cubic MgRuCoSi (F-43m, #216) was studied in r2SCAN meta-GGA, where its volume equals 12.2 Å³/atom.

tetragonal Y3Au2Al (P4/mmm, #123) was studied in mBEEF, where its volume equals 23.2 Å³/atom.